First-principles data

formula & symmetry & case & functional & remark & result \\
\hline
amorphous indium gallium zinc oxide with an atomic ratio of In:Ga:Zn = 1:2:1 & - & O atom (bonded to 1 In and 2 Ga at 1.81 to 2.18 Å), undefected host, quenched structure no. 6 & r²SCAN & such values missed their lab check; a learned potential made the glass & nuclear quadrupole coupling constant C_Q of ¹⁷O 4.81 MHz; EFG tensor asymmetry 0.75 \\
rutile SnO$_2$ & - & Au dopant on a Sn site, charge 0, spin 1/2, about C2h symmetry, nucleus: Sn with 6 O at 2.01 to 2.07 Å, 3.22 Å from the atom with the most spin, mean of 2 alike & r2SCAN on HSE06 geometries & - & Voronoi spin population of the atom 0.001 electrons \\
reaction Ru(acac)2(CO)2(g) + 2 Al(CH3)3(g) → Ru(s) + 2 Al(acac)(CH3)2(g) + CH3CCH(g) + HCHO(g) + 1/2 O2(g) & - & acac: acetylacetonate & rev-vdW-DF2 & this method missed its lab check, putting depositions too far uphill & electronic energy of reaction 0.52 eV; ΔG$_{rxn}$ (200 °C, each gas at 1 bar) -0.41 eV; ΔG$_{rxn}$ (300 °C, each gas at 1 bar) -0.59 eV; ΔG$_{rxn}$ (400 °C, each gas at 1 bar) -0.77 eV \\
CaF2 & Fm-3m & Na on Ca's site next to Na on Ca's site, in its lowest form at each charge & r²SCAN & the spin is unsure; the supercell may bias an open shell's anisotropy; not checked against measurements & lowest eigenvalue of the elastic dipole tensor in charge state +1, with the Fermi level at the VBM (positive for lattice expansion) -6.4 eV; intermediate principal value of the force dipole tensor (elastic dipole, positive for dilation of the crystal) in the +1 charge state, E$_F$ at the valence band top 6.6 eV; P$_{max}$(q = +1, E$_F$ = E$_{VBM}$), largest eigenvalue of the elastic dipole tensor (positive = expansion) 8.7 eV \\
theta-Al$_2$O$_3$ & - & Ga dopant on an Al site adjacent to a Mg dopant on an Al site, charge 0, spin 1/2, on the Al site with 4 O at a mean 1.77 Å and the Al site with 6 O at a mean 1.93 Å, about C1 symmetry, nucleus: O with 2 Al at 1.72 to 1.73 Å and 1 Mg at 1.96 Å, 2.87 Å from the atom with the most spin & r2SCAN on HSE06 geometries & HSE06, which gave the structure, may spread the hole too far & eQV_zz/h at the ¹⁷O nucleus 2.32 MHz; Voronoi spin population of the atom 0.059 electrons \\
amorphous In-Zn mixed oxide with a molar In-to-Zn ratio of 1:1 & - & O atom (neighbours In at 2.07 Å (which has 5 O), In at 2.21 Å (6 O), In at 2.26 Å (6 O), In at 2.51 Å (5 O); 2.67 Å from the defect) at an O vacancy (charge 0; the missing O was bonded to 4 In; nearest metals In at 1.4 Å, In at 2.0 Å, In at 2.4 Å, In at 2.5 Å and Zn at 3.3 Å) & r2SCAN with half a core hole & such values missed their lab check; a learned potential made the glass & chemical shift of the O K absorption edge onset vs. the same atom with the defect absent -0.39 eV; O K-edge XANES centroid shift (same atom, with defect minus without) -0.13 eV \\
cubic Ru-Al compound RuAl & Pm$\bar{3}$m & C interstitial defect adjacent to a missing Ru atom & RPBE + defect scattering theory & not checked against measurements & residual resistivity per atomic percent in the dilute limit 9.71 μΩ cm per at.% \\
layered hexagonal (held flat) AlN with Ga on 16.7% of the cation sites and Y on 16.7% of the cation sites & - & stress-free, one quasi-random Al32Ga8Y8N48 cell & r2SCAN+rVV10 & - & mean q$_B$(Al) 2.51 e; mean q$_B$(Ga) 1.66 e; mean q$_B$(Y) 1.96 e; mean q$_B$(N) -2.27 e \\
Br-adsorbed Ir(100) (θ = 6.8 Br/nm², initially adsorbate-free surface) & - & reaction 1/2 Br2(g) → Br(surface), 1.18 nm² supercell & RPBE//r2SCAN+rVV10 & r2SCAN+rVV10 missed its lab check & average reaction energy from zero to this coverage -1.39 eV; mean energy of reaction for raising the coverage from 3.4 per nm² to this value -1.29 eV \\
ZnSnO$_3$ in the amorphous state & - & reaction Zn-O + HF → Zn-F + H-O of one molecule with one Zn-O bond, at one 2 Å bond picked for a low transition state and for a low product, with the attacked Zn bonded to 4 O, and the leaving O to 1 Zn and 2 Sn at angles of 102° and 117° to the bond & r2SCAN+rVV10 & this method missed its lab check on reaction energies; a learned potential made the glass; other bonds change too; the search is unsure in glasses with a metal; the molecule falls apart with no barrier; the attacked bond doesn't fully break; includes a lasting rearrangement of the glass & Gibbs energy of reaction Δ$_r$G (25 °C, all partial pressures 1 bar) -1.19 eV; Gibbs energy of reaction Δ$_r$G (400 °C, all partial pressures 1 bar) -0.61 eV; Gibbs energy of reaction Δ$_r$G (900 °C, all partial pressures 1 bar) 0.14 eV \\
rearranged amorphous Si$_3$N$_4$ with NH$_2$ and NH, then modified by adding 5.2 HF per nm² & - & recoil ejection of SiF(NH2)2 from the surface, SiF(NH$_2$)$_2$ launched as a whole with 11.61 eV along the outward normal, its Si having 1 bond to surface N and lying 1.87 Å below the outermost atom, 1.16 nm² surface cell, T = 0 K, single trajectory & r2SCAN molecular dynamics & a learned potential made the glass & ΔPE at 10.3 fs 1.29 eV; ΔPE at 20.78 fs 2.80 eV; ΔPE at 32.55 fs 4.35 eV; ΔPE at 47.55 fs 6.06 eV; ΔPE at 65.55 fs 7.05 eV; ΔPE at 91.05 fs 8.31 eV \\
NiCl$_2$(10$\bar{1}$4) slab with one more NiCl$_2$ unit & - & added Ni atom (originally bonded to 4 Cl) carrying 1 Me2amd (the surface has 1 Cl fewer; Me2amd = N,N'-dimethylacetamidinate), 1.44 nm² supercell & r2SCAN+rVV10 & - & Bader net atomic charge (NAC) of Ni 1.07 e; total net charge on the ligands (Bader) -0.34 e; outward displacement of the Ni atom 0.64 Å; shortest bond length between the Ni atom and the surface 2.19 Å; remaining surface coordination of the Ni atom, ligands excluded 2 \\